DFT results

- HfTaNbC3 (Imm2): PET-OMAD-S (machine-learned potential) shear modulus (Hill average) 156.8 GPa, Young's modulus (Hill average) 394.6 GPa, Poisson's ratio (Hill average) 0.259, longitudinal speed of sound in a polycrystal 6.354 km/s, transverse speed of sound in a polycrystal 3.626 km/s, elastic Debye temperature 534.0 K
- HfTi2N3 (I4/mmm), (110) surface, 8.7 Å film: PET-MAD-S 1.6 (machine-learned potential) surface energy 1.37 J/m2